Calculated properties

PET-OMat-S (machine-learned potential) gives HfZr$_2$Ni$_4$Ge$_4$ [Immm, no. 71] a lowest Γ-point phonon frequency excluding acoustic modes (imaginary reported as negative) of 74.99 1/cm.

WC predicts that LaPd$_6$Sb [P4/mmm, no. 123] (remark: doubtful: it includes the strain energy of another functional's geometry) has a heat of formation of -0.56 eV atom⁻¹.